breaking of the Si-O bond in a cluster model of SiO2, Si(OH)3-OSi(OH)3, on reaction with H2PO4⁻ in the aqueous phase, 3 additional explicit H₂O, etchant at 1 mol L⁻¹, associative reaction path
functional: PBE0-D3(BJ)/SMD//B3LYP-D4
remark: this method missed its lab check
free energy of activation ΔG_act (25 °C, max. rise from reactants or any prior minimum): 68.6 kJ/mol
log10(k_Eyring/s⁻¹) per bond at 25 °C with 1 mol/L etchant: 0.8

gas-phase reaction MoCl5(OtBu) → MoCl5 + OtBu
functional: ωB97M(2)//PBE0-D3(BJ)
remark: not checked against measurements
enthalpy of bond dissociation at 298 K: 223.4 kJ/mol

YHg (Pm-3m), structure optimized with r2SCAN
functional: LAK + Boltzmann transport with a constant mean free path
remark: not checked against measurements
[ρ(B) − ρ(0)]/ρ(0) (orbital, B ⊥ J, mean of three axes, Bλ = 100 T nm): 1.1 %
[ρ(B) − ρ(0)]/ρ(0) (orbital, B ⊥ J, mean of three axes, Bλ = 1000 T nm): 24 %
orbital LMR at B × MFP = 100 T nm (mean of three axes): 0.20 %
orbital LMR at B × MFP = 1000 T nm (mean of three axes): 4.3 %

alpha-Si3N4 (P31c), Pt_i, under the most favourable growth conditions for the dopant, Δμ_Pt = -0.36 eV relative to the elemental phase
functional: r2SCAN with HSE06 band edges
remark: a lower state may be missing; not checked against measurements
defect formation energy at the valence band maximum (q = +1): 2.48 eV
defect formation energy at the valence band maximum (q = 0): 4.72 eV
defect formation energy at the valence band maximum (q = -1): 9.11 eV
defect formation energy at the valence band maximum (q = -2): 13.65 eV
defect formation energy at the valence band maximum (q = -3): 19.95 eV
E_form (E_F at midgap): 4.72 eV

reaction Ru(dmbd)(CO)3* → Ru(CO)3* + dmbd* on Ru/Si-terminated CsCl-type RuSi(110), dmbd: 2,3-dimethylbutadiene
functional: rev-vdW-DF2
remark: this method missed its lab check; the path may rise further; only an estimate, as no saddle converged
activation energy from the adsorbed reactant: 0.61 eV
E_TS − E(gas-phase reactant): -0.19 eV

elementary step Al(C2H5)F2* → AlF2* + C2H5* on CoAl(110) with mixed Al/Co termination
functional: r2SCAN+rVV10//rev-vdW-DF2
remark: the same calculation in rev-vdW-DF2 missed its lab check; an earlier saddle may be higher; no saddle was found on the path; the slab's lower magnetic state isn't used; the top lies below the separated reactants or products
E_max(proposed path) − E(adsorbed reactant): -0.06 eV
E_max of the proposed path vs. gas-phase reactant: -2.01 eV

formation of CHC* and adsorbed atomic carbon from CCHC* on rhodium (111) precovered with O at an areal density of 13.9 at./nm², slab area 1.01 × 10⁻¹⁴ cm² per cell
functional: harmonic transition-state theory on rev-vdW-DF2
remark: this method missed its lab check on clean surfaces' barriers; the surface itself rearranges; the layer rearranges into a higher form than its reference, and a lower one may exist; an adsorbed state may be short-lived; the saddle has no imaginary mode on a rigid slab; the barrier may be too low, as DFT didn't follow the whole path
log10 of the rate constant of the forward reaction in s⁻¹ at 200 °C: -9.8
log10 of the rate constant of the forward reaction in s⁻¹ at 300 °C: -5.7
log10 of the rate constant of the forward reaction in s⁻¹ at 400 °C: -2.8

bare Mo(110), reaction Hf(NMe2)4 → C8H23HfN4* + H* (by C-H scission; Hf(NMe2)4 = tetrakis(dimethylamido)hafnium) at a full inhibitor layer of butanal (bound by butanal → C4H7O* + ½ H2; 5.9 per nm²), less one molecule per cell,, 1.54 nm² cell
functional: r2SCAN+rVV10
remark: not checked against measurements; a product has no bond to the surface, and might desorb
ΔE_r for forming the adsorbed products from the non-interacting reactants: 0.29 eV